{"formula": "InGaZnO4 (amorphous, quench rate = 3 K/ps)", "case": "O atom (neighbours Ga at 1.82 Å (which has 4 O), Zn at 1.93 Å (5 O), In at 2.26 Å (6 O)), defect-free, quenched sample 2, rearranged to a lower form, 1 eV broadening, energy scale calibrated to ZnO's measured peak", "xc": "LAK with a full core hole on r2SCAN geometries", "remark": "not checked against measurements; a learned potential made the glass", "O K-edge XANES peak height (absolute cross section, peak 1 of 3) [Mb]": 1.07, "O K-edge XANES peak height (absolute cross section, 2nd of 3 peaks) [Mb]": 0.67, "O K-edge XANES peak cross-section (peak 3 of 3) [Mb]": 0.37}
{"formula": "gaseous ZnCl2(NCMe)", "case": "name: (acetonitrile)dichlorozinc", "xc": "r2SCAN-D4//ωB97X-D3(BJ)", "remark": "not checked against measurements", "VIE [eV]": 9.71, "adiabatic ionization energy [eV]": 9.32, "adiabatic electron affinity for forming the anion as weakly bound fragments [eV]": 1.07, "anion vertical detachment energy (anion consists of loosely bound fragments) [eV]": 3.00}